First-principles data

Calculations on orthorhombic PTa$_2$ in Pnnm with optB88-vdW//rev-vdW-DF2 (remark: not checked against measurements) yield a ΔG$_f$ at T = 200 °C (harmonic, reference states: solid Ta, black P) of -0.670 eV/atom, a ΔG$_f$ at T = 300 °C (harmonic, reference states: solid Ta, black P) of -0.664 eV/atom and a ΔG$_f$ at T = 400 °C (harmonic, reference states: solid Ta, black P) of -0.658 eV/atom.

Calculations on the reaction RuO4 → RuO4 (which only trades O with the surface, and is left with no bond to it) on SiO$_2$ (amorphous, 4.1 surface F per nm²) (1.45 nm² surface unit cell, gas-phase pressure of 10 Pa) with transition-state theory on optB88-vdW//r²SCAN+rVV10 (remark: r2SCAN+rVV10 missed its lab check on sticking probabilities; a product has no bond to the surface, and might desorb; one patch of a glass that a learned potential made; other bonds change too; the slab has a lower form; with estimated vibrations) yield a common logarithm of the rate coefficient for the reverse process (per second) at 250 °C of -7.9.

With r²SCAN+rVV10, we obtain for a single Rh atom adsorbed on Ta(110) (remark: this method missed its lab check on metal adatoms) an E$_{ad}$, free-atom reference (negative for exothermic adsorption) of -6.775 eV.

With transition-state theory with Eckart tunneling on r²SCAN-D4//ωB97X-D3(BJ), we obtain for the gas-phase silylation Ir(acac)(cod) + SiH4 → Ir(SiH3)(cod) + Hacac (Hacac: acetylacetone (enol), acac: acetylacetonate, cod: 1,5-cyclooctadiene) (remark: not checked against measurements; in ωB97M-V at 300 °C it's limited by the products' separation, so only an upper bound) a decadic logarithm of the reaction rate constant in cm³ per molecule per second at 100 °C in the high-pressure limit of -28.8, a decadic logarithm of the reaction rate constant in cm³ per molecule per second at 200 °C in the high-pressure limit of -23.9, a decadic logarithm of the reaction rate constant in cm³ per molecule per second at 300 °C in the high-pressure limit of -20.7 and a decadic logarithm of the reaction rate constant in cm³ per molecule per second at 400 °C in the high-pressure limit of -18.5.

Calculations on (1-ethyl-1,4-cyclohexadiene)(ethylbenzene)ruthenium adsorbed on a-HfO$_2$ with an OH site density of 6.7 sites/nm² (slab cell with a surface area of 1.19 nm²) with HSE06-D3(BJ)//r²SCAN+rVV10 (remark: not checked against measurements; crowded by its periodic images; one patch of a glass that a learned potential made) yield a molecular ΔE$_{ads}$ (negative for binding) of -1.64 eV.

With RPBE//rev-vdW-DF2, we obtain for an adlayer of CN on N-terminated ε-TaN(10-11) (1.12 nm² cell) (remark: not checked against measurements; the surface itself rearranges; a forced packing, past saturation) an adsorbate formation energy, averaged over all adsorbates at 12.5/nm², with respect to CH$_4$(g), NH$_3$(g) and H$_2$(g) of 3.45 eV.

With r²SCAN-D4//ωB97X-D3(BJ), we obtain for the gas-phase dissociative electron attachment e⁻ + SnMe(SiH3) → SnMe + SiH3⁻ (remark: not checked against measurements) a reaction threshold energy from thermochemistry at 0 K of 0.78 eV.

With PBEsol on r²SCAN geometries, we obtain for interstitial Li at the (110) antiphase boundary in cubic silicon carbide (SiC) in F-43m (laterally displaced from the ideal structure, net charge +1 e (e > 0)) (remark: not checked against measurements) a ΔE$_{seg}$, most favourable site in the fault, negative values favouring segregation of 0.391 eV and a segregation energy at the lowest-energy site near the fault (negative = bound) of -0.032 eV.